First-principles data

Task: estimate the DFT-HSE06 result for C on Si's site next to Ge on Si's site in alpha-quartz SiO2 [P3221] (net spin 0 μB at charge 0 and 1 μB at charge -1) (remark: one charge is never the lowest (negative U); one vibration describes it poorly; from an extrapolated curve; such values missed their lab check).
Answer: S (q = -1, from the q = 0 geometry) 69